Computed values

ωB97M-V//ωB97X-D3(BJ) predicts that gaseous MoCl3(NEtMe) (name: trichloro(ethylmethylamido)molybdenum) has a proportion of Mo 4d character in the extra electron's orbital in the optimised anion structure of 70 %, a proportion of Cl 3p character in the extra electron's orbital in the optimised anion structure of 25 % and an rms radius of the added electron's orbital at the anion equilibrium geometry of 1.7 Å.
r2SCAN meta-GGA predicts that InGaZnO$_{4}$ in the R3m structure with 11.1% Hf occupancy of the In positions (dopant density 1.4×10²¹ cm⁻³) (crystal with Ga and Zn in separate layers, periodic array of neutral dopants, at the undoped r2SCAN lattice, site symmetry m) (remark: not checked against measurements; the cell's shape limits the site symmetry; another form is close in energy, and other methods may prefer it) has a mean bond distance between the hafnium atom and its first neighbours of 2.101 Å, a minimum nearest-neighbor bond length d$_{min}$ of Hf of 2.098 Å, a length of the longest bond between hafnium and its nearest neighbours of 2.107 Å, a Hf displacement from the substitutional site of 0.05 Å and a mean nearest-neighbour distance at the substitution site in the pristine host of 2.188 Å.
LAK on r2SCAN geometries gives an In atom (neighbours O at 2.15, 2.17, 2.19 and 2.24 Å; H at 1.80 Å; nearest metal Zn at 2.96 Å; 1.8 Å from the defect) at interstitial H (charge -1; as H on metal; nearest metals In at 1.8 Å, Zn at 2.3 Å, Zn at 2.7 Å, Zn at 2.9 Å and Zn at 3.0 Å) in indium zinc oxide (amorphous, 1 In per 1 Zn) (remark: such values missed their lab check, which had only other elements; a learned potential made the glass; usually not the lowest form at this charge; includes a lasting rearrangement of the glass) a QCC C_Q for In-115 of 225 MHz and an asymmetry parameter η of the electric field gradient tensor of 0.65.
scalar-relativistic PBE0 predicts that a pair of neutral Ca and W atoms in vacuum (lowest-energy state found, zero impact parameter, as a function of c.m. collision energy) (remark: not checked against measurements; lacks spin-orbit coupling, which matters here) has a classical turning point at 1 eV of 2.136 Å, a classical turning point at 3 eV of 1.870 Å, a classical turning point at 10 eV of 1.590 Å, a classical turning point at 30 eV of 1.353 Å and a classical turning point at 100 eV of 1.076 Å.
transition-state theory on HSE06-D3(BJ)//r2SCAN+rVV10 predicts that the reaction O-H* + GaMe3 → O-GaMe2* + CH4 (GaMe3 = trimethylgallium) at a full inhibitor layer of (dimethylamino)trimethylsilane (bound by SiMe3(NMe2) + H* → SiC3H9* + C2H7N; 2.7 per nm²), less one molecule per cell, on amorphous Al$_{2}$O$_{3}$ with 7.2 OH per 100 Å² of surface (supercell area 1.11 nm², p$_{gas}$ = 10 Pa) (remark: not checked against measurements; one patch of a glass that a learned potential made; the slab has a lower form; with estimated vibrations) has a lg(r$_{net}$ / s⁻¹) per site, competing pathways excluded, T = 150 °C of 4.4, a lg(r$_{net}$ / s⁻¹) per site, competing pathways excluded, T = 250 °C of 4.3 and a lg(r$_{net}$ / s⁻¹) per site, competing pathways excluded, T = 350 °C of 3.9.
DD-r2SCAN gives interstitial H in wurtzite AlN (P63mc) (in its lowest form at each charge) (remark: not checked against measurements) an E(+/−) - E$_{VBM}$ of 3.72 eV, a pressure coefficient of ε(+1/-1) − E$_{V}$ of -4 meV/GPa and a linear pressure coefficient of E$_{CBM}$ − ε(+1/-1) of 48 meV/GPa.
ωB97M-V//r2SCAN+rVV10 predicts that the ligand transfer F* + TiCl4 → Cl* + TiFCl3, which hands Cl to the added Hf atom (originally bonded to 6 F) on HfF$_{4}$(100) carrying one additional HfF$_{4}$ formula unit (periodic surface cell, 1.52 nm² in area) (remark: not checked against measurements) has an adsorption energy of the unreacted molecule (negative = exothermic) of -1.16 eV, an energy of the separated products relative to the separated reactants of 0.01 eV, an energy of reaction from the isolated reactants to the adsorbed products, without desorption of -1.06 eV and an energy to desorb the gaseous product of 1.07 eV.
HSE06 hybrid DFT predicts that a substitutional barium dopant in diamond (C) (remark: not converged with the cell's size) has an emission linewidth at 300 K for electron capture by the +1 charge state of 0.38 eV.
ωB97M-V/C-PCM//B3LYP-D4 gives breaking of the Ge–Si bond in the SiGe model compound GeH$_{2}$(SiH$_{3}$)-SiH$_{3}$ by HF combined with ethanoic acid under aqueous conditions (extra explicit H2O: 3, etchant: 1 mol/L, preassociated, pathway: direct, no adduct) (remark: this method missed its lab check; ωB97M-V's barriers for Ge and SiGe are far above those from measured etch rates) an effective activation Gibbs energy at 25 °C (maximum rise above the lowest preceding minimum, reactants included) of 181.1 kJ/mol and a log10 of the Eyring rate constant per bond (s⁻¹) at 25 °C and 1 M preassociated etchant of -18.9.
HSE06 hybrid DFT predicts that V_O + 2 F near the amorphous SiO$_{2}$/amorphous InGaZnO$_{4}$ interface, model 2 (d$_{int}$ = 0.4 Å (in a-SiO$_{2}$, from interface #1)) (remark: one site in one model; includes a wider rearrangement of the stack; not checked against measurements) has an energy released on binding 2 free F atoms at constant charge 0 of 9.43 eV, a binding energy of 2 F relative to free atoms (positive = bound), with the Fermi level at the valence band maximum of amorphous InGaZnO$_{4}$ of 6.33 eV, an E$_{B}$ (positive = exothermic binding) from 2 atomic F, midgap E$_{F}$ in a-InGaZnO$_{4}$ of 8.95 eV and a binding energy against dissociation into 2 free F atoms (positive = bound), at E$_{F}$ = E$_{C}$ of amorphous InGaZnO$_{4}$ of 9.43 eV.
r2SCAN+rVV10 gives charge-compensated W-doped polar orthorhombic HfO$_{2}$ (Pca2_1) with W on 6.25% and vacancies on 3.12% of the cation sites (no applied stress, random alloy modelled by one Hf$_{29}$W$_{2}$O$_{64}$ SQS, single-domain, axis convention: 1 the longest axis, 3 parallel to P on the fluorite-referenced branch) (remark: not checked against measurements) a piezoelectric stress constant e33 of -1.59 C m⁻², a piezoelectric stress constant e31 of -2.19 C m⁻², a piezoelectric stress constant e32 of -1.62 C m⁻², a piezoelectric stress constant e15 of -0.31 C m⁻² and a piezoelectric stress constant e24 of 0.51 C m⁻².
DD-r2SCAN gives interstitial cobalt in 4H-SiC (net magnetization 1 μB (q = 0), 0 μB (q = -1)) (remark: one charge is never the lowest (negative U)) an offset ΔQ of the potential energy curve minima for charge states 0 and -1 of 0.78 amu^½ Å and a ΔR$_{max}$ between charge states 0 and -1 of 0.05 Å.